## diffusion of the pair of substitutional Mg and a vacancy on Si sites along the (011) twin boundary in C54 TiSi2, with a the shortest axis and c the longest
DFT (PBEsol) results
remark: not checked against measurements
point-defect segregation energy from bulk TiSi<sub>2</sub> (negative if exothermic): -0.86 eV